Computed values

We ran DFT (PBEsol) on cleavage through a sheet of As on Co sites in the (0001) plane of Co in P63/mmc (4.78 As per nm² or 1 per 4 primitive cells of the plane, neutral cell, cut between atomic planes 1.98 Å apart) and found that its normal traction Tn at rigid opening δ = 0.25 Å is 24.8 GPa, its normal traction Tn at rigid opening δ = 0.45 Å is 29.8 GPa, its normal traction Tn at rigid opening δ = 0.51 Å is 30.2 GPa, its normal traction Tn at rigid opening δ = 0.65 Å is 29.1 GPa, its normal traction Tn at rigid opening δ = 0.9 Å is 24.2 GPa and its normal traction Tn at rigid opening δ = 1.4 Å is 14.1 GPa.
When a near-interface C dangling bond (three C–Si back bonds) in polar-face 4H-SiC/SiO2 after Cl addition (1.0 Å into the 4H-SiC from its (000-1) carbon-face interface with SiO2 (interface 2)) is calculated with HISS (remark: one site in one model; the site was built around H, so may be tight; a lower structure may be missing; not checked against measurements), the passivation reaction energy Er w.r.t. Cl2 molecules, with the Fermi energy at the centre of the 4H-SiC band gap (negative values exothermic) is -0.48 eV and the passivation reaction energy (negative if exothermic) from HCl, releasing 1/2 H2 (Fermi level at mid-gap of 4H-SiC) is 0.54 eV.
When O_i defect in amorphous In-Ga-Zn oxide, cation ratio In:Ga:Zn = 1:4:1 (site that at defect charge 0 hosts a peroxo group, with two O–Ga bonds of 1.95 and 2.09 Å from one O and two of 1.92 and 1.96 Å from the other) is calculated with DD-PBE0 (remark: a learned potential made the glass; not checked against measurements, and a related check on crystals missed; a single hole may be bound too weakly; one site in one model), the Ec − ε(0/-) is 1.86 eV, the Ec − ε(-/2-) is 2.14 eV, the ε(0/-) − Ev is 2.05 eV and the ε(-/2-) − Ev is 1.77 eV.
We ran DFT (r2SCAN) on an O atom (bonded to 1 In and 2 Ga; 2.82 Å from the defect) at interstitial H (charge -1; as a hydroxyl; nearest metals Ga at 2.3 Å, In at 2.6 Å, In at 2.7 Å, Ga at 2.7 Å and In at 2.9 Å) in amorphous In-Ga-Zn-O (In:Ga:Zn = 2:2:1) (remark: such values missed their lab check; a learned potential made the glass; the structure isn't a minimum in HSE06; metals trap two of the electrons, and in HSE06 such forms are almost never as stable as charge +1) and found that its ¹⁷O quadrupolar coupling constant C_Q is 5.06 MHz and its EFG tensor asymmetry is 0.80.
When the gas-phase electron-impact dissociative ionization ClF + e⁻ → F⁺ + Cl + 2e⁻ is calculated with r2SCAN-D4//ωB97X-D3(BJ) (remark: not checked against measurements), the Eth (thermochemical, 0 K) is 20.12 eV.
We ran LAK + Landauer transport on the fcc copper (111) junction containing 12 chlorine atoms per square nanometre at the interface (aligned leads with parallel close-packed rows, layers given bottom to top) (remark: the same calculation in r2SCAN missed its lab check on sharp joins of pure metals; an idealized interface; tunneling, so only an order of magnitude) and found that its ASR (area-specific resistance) is 200 fΩ m², its average electron reflection coefficient is 99.6 % and its G/A (Landauer) is 0.004973 ×10¹⁵ S/m².
When WOF adsorbed on Si-terminated tetragonal WSi2(112) is calculated with RPBE//rev-vdW-DF2 (remark: the same calculation in rev-vdW-DF2 missed its lab check on binding energies), the harmonic Gibbs free energy of adsorption at 10 Pa and 200 °C is -3.44 eV, the harmonic Gibbs free energy of adsorption at 10 Pa and 300 °C is -3.14 eV and the harmonic Gibbs free energy of adsorption at 10 Pa and 400 °C is -2.85 eV.
We ran harmonic transition-state theory on optB88-vdW//rev-vdW-DF2 on scission of Si3H8* into SiH3SiHSiH3* and H* on the (100) face of the δ phase of Ni2Si terminated by Ni (axes b < a < c) (remark: the same calculation in rev-vdW-DF2 missed its lab check on barriers; a bond is so stretched that an adsorbate may be little more than its pieces; the barrier may be too low, as DFT didn't follow the whole path; it probably has a faster way to split) and found that its log10 of the backward rate constant in site⁻¹ s⁻¹ at 300 °C and unit coverages is 5.6.